the Ruddlesden-Popper phase Ca<sub>3</sub>Sn<sub>2</sub>O<sub>7</sub> (no external stress) was studied in LDA (remark: not checked against measurements), where its energy relative to 2 perovskite CaSnO3 + 1 rock-salt CaO equals 149.7 meV per formula unit.